formula	space group	method	result
monoclinic Zn$_2$CuTl$_3$F$_9$	C2/m	r2SCAN+U	Zn 3d orbital occupancy per atom 10; normalized first moment of the occupied Zn 3d projected density of states about the VBM -4.14 eV; F 2p orbital occupancy per atom 5.7; normalized first moment of the occupied F 2p projected density of states about the VBM -3.31 eV
orthorhombic AuVNb$_6$	Cmmm	DFT-r2SCAN	Nb 4d orbital occupancy per atom 4.3; mean energy of the filled niobium 4d states measured from the Fermi level -1.83 eV; V 3d orbital occupancy per atom 3.9; mean energy of the filled vanadium 3d states measured from the Fermi level -1.22 eV; Au 5d orbital occupancy per atom 9.4; mean energy of the filled gold 5d states measured from the Fermi level -5.62 eV
tetragonal Ru$_4$RhSr$_{10}$O$_{20}$	I4/m	DFT-r2SCAN	Rh 4d orbital occupancy per atom 7.1; mean energy of the filled rhodium 4d states measured from the Fermi level -3.32 eV; Ru 4d orbital occupancy per atom 5.8; mean energy of the filled ruthenium 4d states measured from the Fermi level -4.28 eV; O 2p orbital occupancy per atom 5.1; mean energy of the filled oxygen 2p states measured from the Fermi level -3.76 eV
orthorhombic Ag$_2$TeSe$_3$	Immm	DFT-r2SCAN	Ag 4d orbital occupancy per atom 9.8; mean energy of the filled silver 4d states measured from the Fermi level -3.86 eV; Te 5s orbital occupancy per atom 1.9; mean energy of the filled tellurium 5s states measured from the Fermi level -11.88 eV; Te 5p orbital occupancy per atom 3.4; Se 4p orbital occupancy per atom 4.6